{"compound": "a-SiO2 (4.1 OH/nm²)", "system": "Mo(CO)6 adsorbed on a full inhibitor layer of octylphosphonic acid (bound by OctPO3H2 + OH* → PC8H18O3* + H2O; 4.1 per nm²), less one molecule per cell,, lateral cell area: 1.45 nm²", "method": "optB88-vdW//r2SCAN+rVV10", "remark": "not checked against measurements; one patch of a glass that a learned potential made; the reference layer relaxed to a lower form; the slab has a lower form", "molecular adsorption energy (negative if bound) [eV]": -0.70}
{"compound": "clean Cu(111)", "system": "bis(2,4-dimethylpentadienyl)ruthenium adsorbed on a full inhibitor layer of aniline (bound by aniline → C6H6N* + ½ H2; 5.4 per nm²), less one molecule per cell,, lateral cell area: 1.48 nm²", "method": "rev-vdW-DF2//r2SCAN+rVV10", "remark": "not checked against measurements", "molecular adsorption energy (negative if bound) [eV]": -0.52}
{"compound": "bare W(110)", "system": "(cyclopentadienyl)tris(dimethylamido)hafnium adsorbed on a full inhibitor layer of (dimethylamino)dimethyl(octyl)silane (bound by SiMe2(nOct)(NMe2) → SiC11H26N* + CH3*; 1.3 per nm²), 1.48 nm² cell", "method": "r2SCAN+rVV10", "remark": "not checked against measurements", "molecular adsorption energy (negative if bound) [eV]": -0.96}
{"compound": "amorphous HfO2 with 6.7 OH per nm²", "system": "HfCl4 adsorbed on a full inhibitor layer of trichloro(propyl)silane (bound by Si(nPr)Cl3 + H* → SiC3H7Cl2* + HCl; 2.5 per nm²), less one molecule per cell,, 1.19 nm² cell", "method": "ωB97M-V//r2SCAN+rVV10", "remark": "not checked against measurements; one patch of a glass that a learned potential made", "molecular adsorption energy (negative if bound) [eV]": -2.16}
{"compound": "Si0.5Ge0.5(100) with Si-OH and Ge-H on every dimer, zigzagging between the two sides of the row", "system": "HfCl4 adsorbed on a full inhibitor layer of (dimethylamino)trimethylsilane (bound by SiMe3(NMe2) + H* → SiC3H9* + C2H7N; 3.3 per nm²), less one molecule per cell,, lateral cell area: 1.22 nm²", "method": "rev-vdW-DF2//r2SCAN+rVV10", "remark": "not checked against measurements; one random arrangement of the alloy", "molecular adsorption energy (negative if bound) [eV]": -0.88}
{"compound": "pristine Si–Co–Si trilayer-terminated CoSi2(111)", "system": "MoCl5 adsorbed on a full inhibitor layer of butanethiol (bound by BuSH → C4H9S* + H*; 3.6 per nm²), lateral cell area: 1.10 nm²", "method": "r2SCAN+rVV10", "remark": "not checked against measurements; the adsorbed precursor is ionized, so this holds only at about one per cell", "molecular adsorption energy (negative if bound) [eV]": -1.80}
{"compound": "bare Ru(0001)", "system": "bis(ethylcyclopentadienyl)ruthenium adsorbed on a full inhibitor layer of acetone (bound by acetone → C3H5O* + ½ H2; 4.4 per nm²), less one molecule per cell,, 1.57 nm² cell", "method": "optB88-vdW//r2SCAN+rVV10", "remark": "not checked against measurements", "molecular adsorption energy (negative if bound) [eV]": -1.37}
{"compound": "Si(110):H with one Si–H bond per top-layer atom", "system": "bis(cyclopentadienyl)ruthenium adsorbed, lateral cell area: 1.25 nm²", "method": "HSE06-D3(BJ)//r2SCAN+rVV10", "remark": "not checked against measurements", "molecular adsorption energy (negative if bound) [eV]": -0.53}
{"compound": "bare TiN(100)", "system": "Mo(CO)6 adsorbed on a full inhibitor layer of hexafluoroacetylacetone (enol) (bound by Hhfac → C5HO2F6* + ½ H2; 2.8 per nm²), less one molecule per cell,, 1.78 nm² cell", "method": "optB88-vdW//r2SCAN+rVV10", "remark": "not checked against measurements; its electronic state is in doubt", "molecular adsorption energy (negative if bound) [eV]": -0.63}
{"compound": "amorphous Ta2O5 with 4.7 OH per nm², carrying the product of O-H* + MoOCl4 → O-MoOCl3* + HCl", "system": "H2 adsorbed, lateral cell area: 1.27 nm²", "method": "optB88-vdW//r2SCAN+rVV10", "remark": "not checked against measurements; one patch of a glass that a learned potential made; the precursor's own reaction is doubtful; the slab has a lower form", "molecular adsorption energy (negative if bound) [eV]": -0.10}
{"compound": "hydroxylated monoclinic ZrO2 (-111) surface with a bridging OH density of 4.5 nm⁻²", "system": "(1,3-cyclohexadiene)(p-cymene)ruthenium adsorbed, lateral cell area: 1.33 nm²", "method": "r2SCAN+rVV10", "remark": "not checked against measurements", "molecular adsorption energy (negative if bound) [eV]": -1.20}
{"compound": "a-Al2O3 (7.2 OH/nm²)", "system": "diethylzinc adsorbed on a full inhibitor layer of (dimethylamino)trimethylsilane (bound by SiMe3(NMe2) + H* → SiC3H9* + C2H7N; 2.7 per nm²), less one molecule per cell,, lateral cell area: 1.11 nm²", "method": "r2SCAN+rVV10", "remark": "not checked against measurements; one patch of a glass that a learned potential made; the slab has a lower form", "molecular adsorption energy (negative if bound) [eV]": -1.22}
{"compound": "clean Mo(110)", "system": "MoO2Cl2 adsorbed on a full inhibitor layer of 1-octanethiol (bound by OctSH → C8H17S* + ½ H2; 5.9 per nm²), less one molecule per cell,, lateral cell area: 1.54 nm²", "method": "r2SCAN+rVV10", "remark": "not checked against measurements; it binds more strongly between the inhibitors; the adsorbed precursor has a lower state, perhaps behind a barrier; the reference layer relaxed to a lower form", "molecular adsorption energy (negative if bound) [eV]": -0.81}
{"compound": "a-Si3N4 with 4.3 NH2/nm² and 4.3 NH/nm²", "system": "tricarbonyl(trimethylenemethane)ruthenium adsorbed on a full inhibitor layer of phenol (bound by phenol → C6H5O* + H*; 1.7 per nm²), less one molecule per cell,, lateral cell area: 1.16 nm²", "method": "ωB97M-V//r2SCAN+rVV10", "remark": "not checked against measurements; one patch of a glass that a learned potential made; the slab has a lower form", "molecular adsorption energy (negative if bound) [eV]": -0.82}
{"compound": "W native oxide, modeled as a-WO3 with 4.1 OH/nm²", "system": "H2O adsorbed on a full inhibitor layer of trimethoxy(propyl)silane (bound by Si(nPr)(OMe)3 + H* → SiC5H13O2* + CH4O; 2.0 per nm²), lateral cell area: 1.46 nm²", "method": "r2SCAN+rVV10", "remark": "this method missed its lab check on layers' densities and losses; one patch of a glass that a learned potential made", "molecular adsorption energy (negative if bound) [eV]": -0.37}
{"compound": "H-passivated Ge(100)-2×1 with each dimer atom bonded to one H", "system": "Mo(CO)6 adsorbed, lateral cell area: 1.28 nm²", "method": "r2SCAN+rVV10", "remark": "not checked against measurements", "molecular adsorption energy (negative if bound) [eV]": -0.45}
{"compound": "clean Rh(111)", "system": "tricarbonyl(trimethylenemethane)ruthenium adsorbed on a full inhibitor layer of aniline (bound by aniline → C6H6N* + ½ H2; 3.0 per nm²), less one molecule per cell,, lateral cell area: 0.99 nm²", "method": "optB88-vdW//r2SCAN+rVV10", "remark": "not checked against measurements; its electronic state is in doubt; r2SCAN+rVV10's magnetism here may be an artefact", "molecular adsorption energy (negative if bound) [eV]": -0.86}
{"compound": "amorphous MoO3 with 4.1 OH per nm² (a model of molybdenum's native oxide)", "system": "MoO2Cl2 adsorbed on a full inhibitor layer of pyridine (bound by pyridine → C5H4N* + H*; 2.0 per nm²), less one molecule per cell,, 1.46 nm² cell", "method": "r2SCAN+rVV10", "remark": "not checked against measurements; a better pose may have been missed; its electronic state is in doubt; one patch of a glass that a learned potential made", "molecular adsorption energy (negative if bound) [eV]": -1.18}
{"compound": "clean Pt(111)", "system": "tricarbonyl(trimethylenemethane)ruthenium adsorbed on a full inhibitor layer of 3-hexyne (bound by hexyne → C6H9* + ½ H2; 3.0 per nm²), lateral cell area: 1.67 nm²", "method": "r2SCAN+rVV10", "remark": "not checked against measurements", "molecular adsorption energy (negative if bound) [eV]": -0.65}